With r2SCAN+rVV10, we obtain for Hg2OI in C2/c (at 300 K) a median heat-carrier speed in the least thermally conductive direction of 0.66 km s⁻¹ and a median lifetime of phonons carrying heat along the worst-conducting direction of 6.7 ps.
With r2SCAN+rVV10, we obtain for SbP5 in Cm (calculated at 600 K) a median velocity of phonons carrying heat along the best-conducting direction of 2.7 km s⁻¹ and a median τ of heat-carrying phonons along the κ_max direction of 3.1 ps.
Calculations on HP-potassium triborate (calculated at 300 K) with r2SCAN meta-GGA yield a median velocity of phonons carrying heat along the best-conducting direction of 2.5 km s⁻¹ and a median τ of heat-carrying phonons along the κ_max direction of 1.7 ps.
Calculations on CaSn2O3 in Pnma (calculated at 300 K) with r2SCAN+rVV10 yield a median heat-carrier speed in the least thermally conductive direction of 1.4 km s⁻¹ and a median lifetime of phonons carrying heat along the worst-conducting direction of 66 ps.